MS1 run on L12 VRh3, +1.2% uniaxial strain along [001] finished: density of states within about 0.2 eV of the Fermi energy = 0.488 states/eV per atom, mean Fermi speed = 5.238 10⁵ m/s, total energy per atom referenced to zero strain = 2.179 meV per atom, uniaxial stress σ (positive in tension) = 4.359 GPa